First-principles data

DFT (r2SCAN) gives Bi2Sn2Au2Pt (No. 12) a spectral reflectance R(λ) at 450 nm of 73 %, a spectral reflectance R(λ) at 550 nm of 74 %, a spectral reflectance R(λ) at 633 nm of 77 % and a spectral reflectance R(λ) at 650 nm of 77 %. DFT (r2SCAN) predicts that MoW2V (No. 71) has a spectral reflectance R(λ) at 450 nm of 56 %, a spectral reflectance R(λ) at 550 nm of 56 %, a spectral reflectance R(λ) at 633 nm of 58 % and a spectral reflectance R(λ) at 650 nm of 59 %. DFT (r2SCAN) predicts that IrRhMnW (No. 47) has a spectral reflectance R(λ) at 450 nm of 63 %, a spectral reflectance R(λ) at 550 nm of 64 %, a spectral reflectance R(λ) at 633 nm of 62 % and a spectral reflectance R(λ) at 650 nm of 61 %. DFT (r2SCAN) gives Rh2NiTi2 (No. 36) a spectral reflectance R(λ) at 450 nm of 57 %, a spectral reflectance R(λ) at 550 nm of 57 %, a spectral reflectance R(λ) at 633 nm of 56 % and a spectral reflectance R(λ) at 650 nm of 56 %.